formula; symmetry; system; lab value; method; remark; result
Mg4HfSnO8; F-43m, #216; Va_O^{0} defect (next to 1 Hf and 3 Mg), 28-atom supercell; -; HISS; -; "theoretical widest DOS gap near the Fermi level EF 3.632 eV; theoretical HOMO-LUMO gap 1.679 eV"
SrZnSbF; P4/nmm; neutral O interstitial, 32-atom cell; -; LDA; -; "theoretical widest DOS gap near the Fermi level EF 0.439 eV; theoretical HOMO-LUMO gap 0.439 eV"
CaScCuS3; Cmcm, #63; -; -; HISS; -; "theoretical widest DOS gap near the Fermi level EF 2.358 eV; theoretical HOMO-LUMO gap 2.358 eV"
LiHfPtAl; F-43m, #216; Va_Pt^{0} defect, 32-atom supercell; -; B3PW91; -; "theoretical widest DOS gap near the Fermi level EF 1.478 eV; theoretical HOMO-LUMO gap 1.478 eV"
MgCu2SiSe4; Pmn21, #31; Pb_Si defect, 1 of 4 replaced; -; PBEsol; doubtful; theoretical widest DOS gap near the Fermi level EF 0.553 eV
ordered inverse spinel Mg2TiO4; -; Ga_Mg defect (6-fold site), 1 of 8 replaced; -; RS-DDH; -; "theoretical widest DOS gap near the Fermi level EF 4.019 eV; theoretical HOMO-LUMO gap 0.000 eV; total spin moment per cell 1 μ_B; largest single-site spin moment (m_max) 0.431 μ_B"
SrTa2O6; P4/mmm, #123; Nb_Ta defect, 1 of 8 replaced; undoped SrTa2O6 (phase not stated): band gap 4.4 eV (powder); LDA; -; "theoretical widest DOS gap near the Fermi level EF 1.953 eV; theoretical HOMO-LUMO gap 1.953 eV"
BN; F-43m, #216; -; band gap 6.4 eV (zincblende, 300 K); HSE06; -; "theoretical widest DOS gap near the Fermi level EF 5.800 eV; theoretical HOMO-LUMO gap 5.800 eV"